DFT results

compound  symmetry  theory  theoretical density [g/cm^3]  ΔE vs. competing phases [meV/atom]  cohesive energy of the solid [eV per atom]
Hg2BOF3  P21/m  r²SCAN+rVV10  7.22  -18  3.92
LiCuO2  C2/m  r²SCAN+rVV10  4.66  30  4.15